Computed values

When cleavage through a sheet of Ta on Ru sites in the (0001) plane of Ru (P63/mmc) (5.26 Ta per nm² or 1 per 3 primitive cells of the plane, neutral cell, cut between atomic planes 2.13 Å apart) is calculated with RPBE on rescaled r²SCAN geometries (remark: not checked against measurements), the change in the rigid work of separation per Ta atom (from the pure crystal's) is -0.14 eV, the peak traction (in rigid separation, estimated at r2SCAN's peak opening) is 33.6 GPa and the relative change in the peak traction (from the pure crystal's, estimated at r2SCAN's peak opening) is -3.7 %. We ran RPBE on rescaled r²SCAN geometries on cleavage along a (111) plane doped with Ta at Co sites in CoSi2 (Fm-3m) (fluorite lattice, Ta sheet at 2.05 per nm² = 1 per 4 2D primitive cells, neutral cell, interplanar spacing at the cut 1.53 Å, Si termination on both cleaved faces) (remark: not checked against measurements) and found that its change in the rigid work of separation per Ta atom (from the pure crystal's) is -0.31 eV, its peak traction (in rigid separation, estimated at r2SCAN's peak opening) is 24.8 GPa and its relative change in the peak traction (from the pure crystal's, estimated at r2SCAN's peak opening) is -1.6 %.